Computed values

alpha-aluminum(III) oxide, Ge replacing Al, charge -2, spin 1/2, about C3 symmetry, nucleus: O with 3 Al at 1.78 to 1.86 Å, 2.73 Å from the atom with the most spin, mean of 3 alike by HSE06 (remark: this charge is never the stable one) → oxygen-17 hyperfine interaction tensor eigenvalue closest to zero -29.4 MHz, intermediate-magnitude principal value of the ¹⁷O hyperfine tensor -29.4 MHz, oxygen-17 hyperfine interaction tensor eigenvalue farthest from zero -43.2 MHz, core-polarisation term of the isotropic ¹⁷O HFCC 3.09 MHz
α-quartz silicon(IV) oxide, C replacing Si, charge -1, spin 1/2, about C1 symmetry, nucleus: O with 1 C at 1.33 Å and 1 Si at 1.60 Å, 1.33 Å from the atom with the most spin by HSE06 (remark: this charge is never the stable one) → oxygen-17 hyperfine interaction tensor eigenvalue closest to zero -73.8 MHz, intermediate-magnitude principal value of the ¹⁷O hyperfine tensor -74.3 MHz, oxygen-17 hyperfine interaction tensor eigenvalue farthest from zero -112 MHz, core-polarisation term of the isotropic ¹⁷O HFCC 7.20 MHz
monoclinic hafnium(IV) oxide in P21/c, no. 14, Co in an interstitial position, charge +2, spin 1/2, about Ci symmetry, nucleus: O with 1 Co at 1.87 Å and 3 Hf at 2.14 to 2.19 Å, 1.87 Å from the atom with the most spin, mean of 2 alike by HSE06 → oxygen-17 hyperfine interaction tensor eigenvalue closest to zero -0.43 MHz, intermediate-magnitude principal value of the ¹⁷O hyperfine tensor 4.65 MHz, oxygen-17 hyperfine interaction tensor eigenvalue farthest from zero -5.88 MHz, core-polarisation term of the isotropic ¹⁷O HFCC -1.40 MHz
monoclinic indium gallium zinc oxide in P2/m, no. 10, Fe replacing Ga, Ga and Zn ordered in rows, charge 0, spin 5/2, about Cs symmetry, nucleus: O with 1 Fe at 1.97 Å and 3 In at 2.20 to 2.23 Å, 1.97 Å from the atom with the most spin by HSE06 → oxygen-17 hyperfine interaction tensor eigenvalue closest to zero -10.3 MHz, intermediate-magnitude principal value of the ¹⁷O hyperfine tensor -10.5 MHz, oxygen-17 hyperfine interaction tensor eigenvalue farthest from zero -17.3 MHz, core-polarisation term of the isotropic ¹⁷O HFCC 3.28 MHz
bixbyite diindium trioxide, Ni replacing In, charge -1, spin 1, on the In site with 6 O at a mean 2.18 Å, about S6 symmetry, nucleus: O with 3 In at 2.11 to 2.19 Å and 1 Ni at 2.15 Å, 2.15 Å from the atom with the most spin, mean of 6 alike by HSE06 → oxygen-17 hyperfine interaction tensor eigenvalue closest to zero -14.1 MHz, intermediate-magnitude principal value of the ¹⁷O hyperfine tensor -14.2 MHz, oxygen-17 hyperfine interaction tensor eigenvalue farthest from zero -25.3 MHz, core-polarisation term of the isotropic ¹⁷O HFCC 2.26 MHz
periclase (magnesium monoxide), pair made of a Mg vacancy and an O vacancy, charge +1, spin 1/2, about C4v symmetry, nucleus: O with 6 Mg at 2.08 to 2.14 Å, 2.95 Å from the atom with the most spin, mean of 4 alike by HSE06 → oxygen-17 hyperfine interaction tensor eigenvalue closest to zero 2.73 MHz, intermediate-magnitude principal value of the ¹⁷O hyperfine tensor 2.76 MHz, oxygen-17 hyperfine interaction tensor eigenvalue farthest from zero -12.2 MHz, core-polarisation term of the isotropic ¹⁷O HFCC 3.99 MHz
monoclinic hafnium zirconate in Pc, no. 7, O vacancy, polar orthorhombic phase, Hf and Zr in alternate (001) planes, charge +1, spin 1/2, on the O site with 1 Hf and 2 Zr at a mean 2.11 Å, about C1 symmetry, nucleus: O with 2 Hf at 2.05 to 2.14 Å and 1 Zr at 2.13 Å, 3.21 Å from the atom with the most spin by HSE06 → oxygen-17 hyperfine interaction tensor eigenvalue closest to zero -6.35 MHz, intermediate-magnitude principal value of the ¹⁷O hyperfine tensor -6.40 MHz, oxygen-17 hyperfine interaction tensor eigenvalue farthest from zero -18.4 MHz, core-polarisation term of the isotropic ¹⁷O HFCC 2.99 MHz
wurtzite zinc monoxide in P63mc, no. 186, pair made of Cu replacing Zn and a Zn vacancy, charge 0, spin 3/2, about C1 symmetry, nucleus: O with 1 Cu at 1.94 Å and 3 Zn at 1.94 to 2.01 Å, 1.94 Å from the atom with the most spin by HSE06 (remark: sensitive to the k-mesh) → oxygen-17 hyperfine interaction tensor eigenvalue closest to zero 0.91 MHz, intermediate-magnitude principal value of the ¹⁷O hyperfine tensor -4.30 MHz, oxygen-17 hyperfine interaction tensor eigenvalue farthest from zero -6.83 MHz, core-polarisation term of the isotropic ¹⁷O HFCC 3.47 MHz